Computed values

silicon(111) with a tantalum digermanide overlayer / r2SCAN with HSE06 band edges / Schottky barrier Φ$_n$: 0.54 eV / Schottky barrier Φ$_p$: 0.58 eV
As in place of Ge or Si at the interface of SiO2 on Si0.75Ge0.25(001), 1.66×10¹⁴ per cm² / r2SCAN meta-GGA (remark: a nearly equal site gives another shift; an idealized interface; this method failed its lab check) / energy to transfer the dopant from the Si$_{0.75}$Ge$_{0.25}$ interior to the interface: 0.09 eV
amorphous Zr0.9Ga0.1O1.95 on GaN / r2SCAN with hybrid band edges (remark: a learned potential made the glass) / valence band offset (barrier for holes): 1.063 eV
InP/In0.75Ga0.25As0.5P0.5 on AlP0.4375Sb0.5625(001) / HSE06+SOC / conduction band step from InP to In$_{0.75}$Ga$_{0.25}$As$_{0.5}$P$_{0.5}$: -0.177 eV / valence band step from In$_{0.75}$Ga$_{0.25}$As$_{0.5}$P$_{0.5}$ to InP: -0.234 eV / calculated band gap E$_g$ of InP: 1.392 eV / calculated band gap E$_g$ of In$_{0.75}$Ga$_{0.25}$As$_{0.5}$P$_{0.5}$: 0.981 eV
TaCo$_2$Te$_2$ homobilayer / r2SCAN+rVV10 / normal stiffness: 54.5 GPa/nm / interlayer sliding stiffness: 13.7 GPa/nm / spacing between the closest atomic planes of the two layers: 3.543 Å
copper(111) coating on magnesium gallate (001) / r2SCAN+rVV10 / vertical distance across the interface: 2.36 Å
gallium(010) coating on yttrium oxyfluoride (0001) / r2SCAN+rVV10 / vertical distance across the interface: 2.11 Å
silver(001) coating on YLF(112) / r2SCAN+rVV10 (remark: this method failed a lab check: a work of adhesion's change between two substrates) / work of separation (WoS): 0.41 J m-2 / adhesion work (no more than twice the surface energy of the metal): 0.41 J m-2 / contact angle: 133 degrees
calcium metaborate (001)/indium phosphide (110) junction / r2SCAN+rVV10 / work of interfacial separation: 0.43 J m-2 / minimum interfacial distance: 2.22 Å / potential step due to the interface dipole: -0.79 eV
GaSb$_{0.5625}$As$_{0.4375}$/Al$_{0.5625}$Ga$_{0.4375}$As$_{0.4375}$Sb$_{0.5625}$ heterojunction on InP(001) / HSE06+SOC / conduction band step from GaSb0.5625As0.4375 to Al0.5625Ga0.4375As0.4375Sb0.5625: 0.511 eV / valence band step from Al0.5625Ga0.4375As0.4375Sb0.5625 to GaSb0.5625As0.4375: 0.246 eV / calculated band gap E$_g$ of GaSb0.5625As0.4375: 0.693 eV / calculated band gap E$_g$ of Al$_{0.5625}$Ga$_{0.4375}$As$_{0.4375}$Sb$_{0.5625}$: 1.449 eV
Ag$_2$BaGeS$_4$(001)/BaZrN$_2$(001) junction / r2SCAN+rVV10 / work of interfacial separation: 0.60 J m-2 / minimum interfacial distance: 2.09 Å / potential step due to the interface dipole: 1.22 eV
indium(101) coating on tetragonal zirconia-type zirconia(001) / r2SCAN+rVV10 (remark: this method failed a lab check: a work of adhesion's change between two substrates) / work of separation (WoS): 0.50 J m-2 / adhesion work (no more than twice the surface energy of the metal): 0.50 J m-2 / contact angle: 92 degrees
silicon(110) with a pentatitanium trisilicide overlayer, with interfacial Ba / r2SCAN meta-GGA / specific interface energy γ$_i$: 0.75 J m-2
In_Ga at the NiAl(001)/GaAs(001) interface, 1.56×10¹⁴/cm² / r2SCAN meta-GGA (remark: an idealized interface; this method failed its lab check on Si and Ge) / electron Schottky barrier height: 0.46 eV / SBH for holes: 0.50 eV
chromium aluminum carbide (10-10)/sodium bromide (100) junction / r2SCAN+rVV10 (remark: this method failed a lab check: work of separation) / work of interfacial separation: 0.29 J m-2
I-4 Zr3Te(110) on Pm-3m SrTiO3(100) / r2SCAN+rVV10 / minimum interfacial distance: 2.06 Å / potential step due to the interface dipole: -0.32 eV